Formula & Space group & System & Method & E$_{strain}$ [meV/atom] & Uniaxial stress (tension positive) [GPa] \\
\hline
SiO2 & P6422 & +1% uniaxial strain along [11-20] & Tersoff (force field) & 0.386 & 0.873 \\